Computed values

1. rhombohedral La6IrO12 (space group R-3, no. 148): PBEsol calculated VBM–CBM gap 0.58 eV
2. InGaO3 (space group Cmc21), +1.5% uniaxial strain along [100], other dimensions held: HSE06+D3(BJ) lowest Γ-point phonon frequency excluding acoustic modes (imaginary reported as negative) 74.46 1/cm
3. monoclinic dimagnesium tricarbide (space group C2/m, no. 12): HSE06 (remark: without LO-TO splitting) highest optical phonon frequency at Γ 1744 1/cm
4. trigonal Mo3IrAgAl3 (space group P3m1, no. 156): BLYP (remark: doubtful: the average over energy may be far from the value at the Fermi level itself, and can even change the other way) density of states N(E) averaged over approximately EF ± 0.2 eV 0.637 states/eV per atom
5. orthorhombic SrPdNi (space group Imma, no. 74): SevenNet-0 (machine-learned potential) Voigt–Reuss–Hill shear modulus 22.36 GPa, polycrystalline Young's modulus (Hill) 60.45 GPa, Voigt-Reuss-Hill Poisson ratio ν_VRH 0.352, longitudinal wave velocity of the polycrystalline aggregate 3.645 km s⁻¹, polycrystalline transverse sound velocity 1.744 km s⁻¹, elastic Debye temperature θD 218.7 K
6. rhombohedral Na2SrGeBr6 (space group R3, no. 146), in the Na2SrSnBr6 lattice: r2SCAN lowest Γ-point phonon frequency excluding acoustic modes (imaginary reported as negative) 46.17 1/cm
7. tetragonal MgIn2GeN4 (space group I-4, no. 82): PBEsol (remark: doubtful) total (electronic + ionic) dielectric constant 11.7
8. orthorhombic Ti3Cu (space group Immm, no. 71): r2SCAN density ρ 5.517 g/cm³, mean NN distance 2.683 Å, a-axis length 3.189 Å, lattice constant b 4.331 Å, lattice constant c 9.028 Å, mean distance d_avg of the 8 nearest atoms from the Cu site 2.685 Å
9. orthorhombic Ti2VSi3 (space group Amm2, no. 38), (100) in-plane biaxial strain of -0.8%: PET-OMat-S (machine-learned potential) lowest Γ-point phonon frequency excluding acoustic modes (imaginary reported as negative) 153.2 1/cm
10. trigonal GaAl2As3 (space group P3m1, no. 156), (11-20) in-plane biaxial strain of +1.6%: PBEsol+D3 strain energy 5.482 meV per atom, mean in-plane stress σ∥ (positive = tensile) 2.373 GPa
11. PoGa2S4 (space group I4/m): r2SCAN+D3(BJ) calculated smallest direct gap 2.390 eV
12. PdNi2Ga (space group P4/mmm), +1.6% biaxial strain in the (110) plane, other dimensions held: MS-PBEl density of states N(E) averaged over approximately EF ± 0.2 eV 0.520 states/eV per atom, average band velocity magnitude at EF 3.172 10⁵ m/s, spin polarisation near the Fermi level -59.79 %, largest atomic spin magnetic moment 0.516 μ_B, strain energy 7.379 meV per atom, mean in-plane stress σ∥ (positive = tensile) 6.152 GPa
13. tetragonal CaAlYZn (space group P4mm, no. 99): LDA formation enthalpy -0.33 eV atom⁻¹
14. rhombohedral HfTeH2 (space group R-3m, no. 166): r2SCAN+rVV10 lowest Γ-point phonon frequency excluding acoustic modes (imaginary reported as negative) 37.44 1/cm
15. orthorhombic CsBeBr3 (space group Cmc2_1, no. 36): MS1 formation enthalpy -1.54 eV atom⁻¹
16. CuC2N3 (space group Cmcm): rev-vdW-DF2 average electron effective mass 0.38 m₀
17. In5NP3As (space group Imm2): LDA (remark: doubtful: it includes the strain energy of another functional's geometry) formation enthalpy -0.11 eV atom⁻¹
18. tetragonal Pd3PtNi4Ge2Si2 (space group I4mm, no. 107): r2SCAN volume 13.1 Å³/atom
19. monoclinic In6As2SeS3 (space group C2, no. 5): PBEsol density of states N(E) averaged over approximately EF ± 0.4 eV 0.272 states/eV per atom, Voigt–Reuss–Hill shear modulus 32.98 GPa, polycrystalline Young's modulus (Hill) 85.10 GPa, max. Γ phonon freq. (computed cell) 207.4 1/cm, Voigt-Reuss-Hill Poisson ratio ν_VRH 0.290, longitudinal wave velocity of the polycrystalline aggregate 4.215 km s⁻¹
20. monoclinic MgSF (space group C2/m, no. 12): PBEsol+D3 formation enthalpy -2.14 eV atom⁻¹
21. monoclinic ZnGaAlS2O2 (space group C2, no. 5), +2% biaxial strain parallel to (001), zero out-of-plane strain: PBEsol strain energy 7.367 meV per atom, mean in-plane stress σ∥ (positive = tensile) 3.453 GPa
22. tetragonal HfIr2In (space group I4/mmm, no. 139): r2SCAN intrinsic resistivity at 300 K 7.7 μΩ-cm
23. tetragonal Pt2CuSi (space group P4/mmm, no. 123), in the Rh2CuSi lattice: HSE06 density of states N(E) averaged over approximately EF ± 0.2 eV 0.277 states/eV per atom, average band velocity magnitude at EF 7.443 10⁵ m/s
24. L10 NiPd (space group P4/mmm): r2SCAN (remark: without LO-TO splitting) highest optical phonon frequency at Γ 243 1/cm
25. orthorhombic yttrium indate, (001) in-plane biaxial strain of +1.5%: HSE06 calculated smallest direct gap 4.174 eV, strain energy 4.856 meV per atom, mean in-plane stress σ∥ (positive = tensile) 3.953 GPa
26. rhombohedral CaMnF6 (space group R-3, no. 148), +1.5% biaxial strain parallel to (0001), zero out-of-plane strain: WC largest atomic spin magnetic moment 2.649 μ_B
27. hexagonal Zr4CdSiC2 (space group P-6m2, no. 187): PBEsol bulk modulus 133 GPa
28. Ta2VC2Si (space group I4mm): r2SCAN volume 13.0 Å³/atom
29. AlB3N3As (space group R3m): PBEsol bulk modulus 211 GPa
30. tetragonal AlNiCu (space group P4mm, no. 99): r2SCAN density of states N(E) averaged over approximately EF ± 0.2 eV 0.481 states/eV per atom
31. Cs3H2F (space group Fmmm): r2SCAN a-axis length 6.215 Å, lattice constant b 6.215 Å, lattice constant c 18.65 Å, density ρ 3.870 g/cm³, mean NN distance 3.062 Å, Cs–neighbour distance averaged over the 6 closest atoms 3.108 Å
32. tetragonal perovskite cesium strontium chloride: DD-PBE0 calculated VBM–CBM gap 8.59 eV